Computed values

Task: estimate the r2SCAN + spin-orbit coupling result for n-type conduction in double perovskite NaLaMgWO6 in C2/m.
Answer: Seebeck coefficient at 600 K (doping 1e+18 per cm³) -672 μV/K, Seebeck coefficient at 600 K (doping 1e+19 per cm³) -474 μV/K, Seebeck coefficient at 600 K (doping 1e+20 per cm³) -277 μV/K and Seebeck coefficient at 600 K (doping 1e+21 per cm³) -101 μV/K

Task: estimate the r2SCAN meta-GGA result for SrGa2B2O7 in Cmcm.
Answer: rms displacement at 298 K (B, a) 0.073 Å, rms displacement at 298 K (B, b) 0.074 Å, rms displacement at 298 K (B, c) 0.118 Å, rms displacement at 298 K (O, a) 0.077 Å, rms displacement at 298 K (O, b) 0.085 Å and rms displacement at 298 K (O, c) 0.130 Å